DFT results

crystal, symmetry, theory, result
C4H14Br2N2, P21/c, r2SCAN+rVV10, occupation n_2p per C atom 3.0; VBM-referenced center of mass of the occupied C 2p partial DOS -4.67 eV; occupation n_1s per H atom 0.6; VBM-referenced center of mass of the occupied H 1s partial DOS -5.61 eV; occupation n_2p per N atom 3.9; VBM-referenced center of mass of the occupied N 2p partial DOS -7.53 eV
Mg3MnSe4, P2/c, r2SCAN, total magnetic moment per atom 0.0 μ_B/atom